DFT results

pyrochlore europium stannate was studied in r²SCAN, where its field gradient Vzz (Sn) equals 8.22 ×10²¹ V/m² and its field gradient's asymmetry (Sn) equals 0.00.
Within r²SCAN+rVV10, SnIr2S5 (space group P2/m, No. 10) is found to have a field gradient Vzz (Sn) of -19.3 ×10²¹ V/m² and a field gradient's asymmetry (Sn) of 0.63.
Within r²SCAN, K4I2O9 (space group P63/mmc) is found to have a field gradient Vzz (I) of 11.9 ×10²¹ V/m², a field gradient's asymmetry (I) of 0.00, a quadrupole coupling size (I) of 198 MHz and a highest NQR line (I) of 59.3 MHz.
Within r²SCAN, Mg3Rh2Si (space group Fd-3m, No. 227) is found to have a field gradient Vzz (Mg) of -2.37 ×10²¹ V/m², a field gradient's asymmetry (Mg) of 0.41, a quadrupole coupling size (Mg) of 11.4 MHz, a highest NQR line (Mg) of 3.31 MHz, a field gradient Vzz (Rh) of -6.57 ×10²¹ V/m² and a field gradient's asymmetry (Rh) of 0.00.
Within r²SCAN+rVV10, La4SbAs2P (space group P2/m, No. 10) is found to have a field gradient Vzz (Sb) of -0.75 ×10²¹ V/m², a field gradient's asymmetry (Sb) of 0.69, a quadrupole coupling size (Sb) of 9.79 MHz, a highest NQR line (Sb) of 2.72 MHz, a field gradient Vzz (P) of 0.18 ×10²¹ V/m² and a field gradient's asymmetry (P) of 0.69.
Within r²SCAN, TaFe4Al3 (space group P4/mmm, No. 123) is found to have a field gradient Vzz (Ta) of -9.35 ×10²¹ V/m², a field gradient's asymmetry (Ta) of 0.39, a quadrupole coupling size (Ta) of 716 MHz and a highest NQR line (Ta) of 151 MHz.
Within r²SCAN+rVV10, BaTeSe2 (space group C222, No. 21) is found to have a field gradient Vzz (Se) of 50.4 ×10²¹ V/m² and a field gradient's asymmetry (Se) of 0.18.
NiPdSn4 (space group P4/mmm) was studied in r²SCAN, where its field gradient Vzz (Ni) equals -0.60 ×10²¹ V/m², its field gradient's asymmetry (Ni) equals 0.00, its quadrupole coupling size (Ni) equals 2.36 MHz, its highest NQR line (Ni) equals 1.18 MHz, its field gradient Vzz (Pd) equals 0.71 ×10²¹ V/m² and its field gradient's asymmetry (Pd) equals 0.00.
Within r²SCAN+rVV10, Sr3AsN (space group C2/m) is found to have a field gradient Vzz (As) of 7.77 ×10²¹ V/m², a field gradient's asymmetry (As) of 0.62, a quadrupole coupling size (As) of 58.4 MHz and a highest NQR line (As) of 31.0 MHz.
Within r²SCAN, LaRhAl3 (space group I4mm) is found to have a field gradient Vzz (La) of 9.04 ×10²¹ V/m², a field gradient's asymmetry (La) of 0.00, a quadrupole coupling size (La) of 45.0 MHz and a highest NQR line (La) of 9.65 MHz.
Within r²SCAN, Y2Pd21Si6 (space group Fm-3m, No. 225) is found to have a field gradient Vzz (Y) of 0.00 ×10²¹ V/m², a field gradient Vzz (Si) of 1.96 ×10²¹ V/m² and a field gradient's asymmetry (Si) of 0.00.
SrIrGe (space group P63/mmc, No. 194) was studied in r²SCAN, where its field gradient Vzz (Sr) equals -6.82 ×10²¹ V/m², its field gradient's asymmetry (Sr) equals 0.00, its quadrupole coupling size (Sr) equals 50.3 MHz, its highest NQR line (Sr) equals 8.39 MHz, its field gradient Vzz (Ge) equals 12.2 ×10²¹ V/m² and its field gradient's asymmetry (Ge) equals 0.00.
TaCu3Zn2 (space group P4/mmm) was studied in r²SCAN, where its field gradient Vzz (Ta) equals 14.6 ×10²¹ V/m², its field gradient's asymmetry (Ta) equals 0.00, its quadrupole coupling size (Ta) equals 1120 MHz, its highest NQR line (Ta) equals 240 MHz, its field gradient Vzz (Zn) equals -0.48 ×10²¹ V/m² and its field gradient's asymmetry (Zn) equals 0.00.
NbPtAl (space group P63/mmc, No. 194) was studied in r²SCAN, where its field gradient Vzz (Nb) equals -9.07 ×10²¹ V/m², its field gradient's asymmetry (Nb) equals 0.00, its quadrupole coupling size (Nb) equals 70.2 MHz, its highest NQR line (Nb) equals 11.7 MHz, its field gradient Vzz (Al) equals 1.94 ×10²¹ V/m² and its field gradient's asymmetry (Al) equals 0.00.
Th2Ge (space group I4/mcm, No. 140) was studied in r²SCAN, where its field gradient Vzz (Th) equals -35.7 ×10²¹ V/m², its field gradient's asymmetry (Th) equals 0.83, its quadrupole coupling size (Th) equals 2681 MHz, its highest NQR line (Th) equals 730 MHz, its field gradient Vzz (Ge) equals 13.5 ×10²¹ V/m² and its field gradient's asymmetry (Ge) equals 0.00.
Sr2MgPtO6 (space group Fm-3m) was studied in r²SCAN, where its field gradient Vzz (Sr) equals 0.05 ×10²¹ V/m², its field gradient's asymmetry (Sr) equals 0.00, its quadrupole coupling size (Sr) equals 0.366 MHz, its highest NQR line (Sr) equals 0.061 MHz, its field gradient Vzz (Mg) equals -0.02 ×10²¹ V/m² and its field gradient Vzz (O) equals 9.87 ×10²¹ V/m².